Computed values

Crystal	Symmetry	Theory	Result
Hf₄N₅	I4/m	r²SCAN	mean Bader basin volume (Hf) 10.7 Å³; mean Bader basin volume (N) 14.0 Å³
AlVO₄	P2/c	r²SCAN	mean Bader basin volume (Al) 3.2 Å³; mean Bader basin volume (V) 6.2 Å³; mean Bader basin volume (O) 11.3 Å³